formula & space group & system & functional & remark & surface energy [J/m2] \\
\hline
CuHg$_{12}$Mg$_{3}$S$_{16}$ & I-43m, No. 217 & (1 0 0) surface & r²SCAN+rVV10 & - & 0.54 \\
Cs$_{2}$NiTaTe$_{4}$ & C2/c, No. 15 & (1 0 1) surface & r²SCAN+rVV10 & - & 0.26 \\
Au$_{3}$Ca$_{3}$In & Pnma, No. 62 & (1 0 2) surface & PBEsol & - & 0.89 \\
Hf$_{3}$OSi & Cmcm, No. 63 & (0 1 0) surface & r²SCAN+rVV10 & - & 1.95 \\
CeMoN$_{2}$ & Pnma, No. 62 & (1 1 0) surface & r2SCAN & - & 1.78 \\
Bi$_{6}$NpO$_{12}$ & R-3, No. 148 & (11-20) surface & r2SCAN & - & 0.27 \\
C$_{2}$HfMo & R-3m, No. 166 & (10-14) surface & r2SCAN & - & 1.46 \\
Cu$_{3}$Ni$_{9}$Ta$_{4}$ & Pmm2, No. 25 & (0 0 1) surface, non-spin-polarized & r2SCAN & - & 2.30 \\
Hf$_{2}$NTi & P6$_{3}$/mmc, No. 194 & (10-12) surface & r2SCAN & - & 2.08 \\
Fe$_{4}$Ga & I4/m, No. 87 & (3 1 0) surface & r2SCAN & - & 2.04 \\
AsSeZr & P4/nmm, No. 129 & (0 0 1) surface & r2SCAN & - & 0.31 \\
CSn$_{3}$Zr$_{5}$ & P6$_{3}$/mcm, No. 193 & (10-10) surface & r²SCAN+rVV10 & - & 1.65 \\
B$_{16}$Ca$_{7}$O$_{48}$SbZr$_{8}$ & P-1, No. 2 & (0 1 0) surface & r2SCAN & - & 0.90 \\
AgInSc & P-62m, No. 189 & (11-21) surface & r2SCAN & - & 1.15 \\
B20 RuGe & P213 & (111) surface & r2SCAN & may be polar & 1.95 \\
Au$_{3}$Bi$_{2}$Na$_{2}$Rb & R-3m, No. 166 & (0001) surface & r²SCAN+rVV10 & - & 0.33 \\
Cu$_{18}$O$_{36}$Sc$_{17}$Ti & P-3m1, No. 164 & (10-10) surface & r2SCAN & - & 0.92 \\
NaSb & P2$_{1}$/c, No. 14 & (1 0 0) surface & r²SCAN+rVV10 & - & 0.26 \\
ordered BaZr$_{0.75}$Ti$_{0.25}$O$_{3}$ & I4mm, No. 107 & (1 0 0) surface & r2SCAN & - & 1.14 \\
ordered Mg$_{0.2}$Zn$_{0.8}$Te & P3m1, No. 156 & (11-20) surface & r2SCAN & - & 0.28 \\
Ga$_{20}$La$_{12}$O$_{47}$S & P1, No. 1 & (-1 1 1) surface & r2SCAN & may be polar & 1.62 \\
GeNiO$_{3}$ & C2/c, No. 15 & (2 2 -1) surface & r²SCAN+U+rVV10 & - & 1.29 \\
Ba$_{2}$Mg$_{7}$ & R-3m, No. 166 & (01-12) surface & r²SCAN+rVV10 & - & 0.67 \\
CoGaMnV & P-43m, No. 215 & (1 1 0) surface & r2SCAN & - & 2.07 \\